compound	symmetry	method	electron density of states mass [m_e]	effective density of conduction states at 300 K [per cm³]	distance to the next conduction band [eV]	hole mass [m_e]	hole density of states mass [m_e]	effective density of valence states at 300 K [per cm³]
SrCu2SiS4	I-42m	r²SCAN	0.57	1.1e+19	1.04	0.82	1.0	2.5e+19